Simulation summary

| formula | space group | system | theory | remark | result | measured |
|---|---|---|---|---|---|---|
| VNi₂Ga | I4/mmm, tetragonal | - | HSEsol | - | density of electronic states g(E) within roughly 0.2 eV on either side of the Fermi level 0.444 states/eV per atom; ⟨v_F⟩ 4.033 10⁵ m/s | - |
| Hf₃TiS₄Se₄ | - | niobium substitutional on hafnium (site 2 of 3) in a sheet, sublattice concentration 1/9 | r²SCAN | - | unit-cell edge length a 3.645 Å; b lattice parameter 12.59 Å; out-of-plane distance between the outermost atoms 3.320 Å; avg. dopant–NN distance (6 neighbors) 2.596 Å; relative variation of the area per atom -1.112 % | - |
| Mg2PbS3 | - | (11-20) film, about 8 Å thick (on the ordered crystal's own axes), with Sn for the outermost Pb | GGA-PBEsol | - | electron affinity χ 3.51 eV | - |
| Cu₂GeSe₃ (copper germanium selenide) | Cmc2₁, orthorhombic | - | GGA-PBEsol | doubtful: the gap is so narrow that the bands may be crossed or inverted | computed lowest direct bandgap 0.054 eV | Cu2GeSe3 (Imm2): band gap 0.8 eV |
| Pt₆Ni₅P | Immm, orthorhombic | palladium substitutional on nickel (site 3 of 3), dopant: Pd, 10% | r²SCAN | - | unit-cell edge length a 3.978 Å; b lattice parameter 7.035 Å; lattice constant c 11.53 Å; avg. dopant–NN distance (12 neighbors) 2.739 Å; ΔV/V (per-atom volumes) 1.851 % | - |
| Y₂NiZn | P4/mmm, tetragonal | (110) surface plane, t_film = 12.1 Å | mBEEF | doubtful: it includes the strain energy of another functional's geometry | surface energy per unit area 1.10 J/m² | - |
| Sc₃Pd₂Zn | - | film with its surfaces parallel to the (110) planes, t ≈ 9 Å, outermost Pd atoms replaced with Au | r²SCAN | - | density of electronic states g(E) within roughly 0.2 eV on either side of the Fermi level 0.813 states/eV per atom | - |
| CsTlCu₂Cl₄ | I222, orthorhombic | (010) surface plane, t_film = 7.9 Å | HSE | - | average nearest-neighbour interatomic distance 2.401 Å; slab thickness d between the centres of the outermost atoms 6.670 Å; shortest interatomic contact 2.109 Å | - |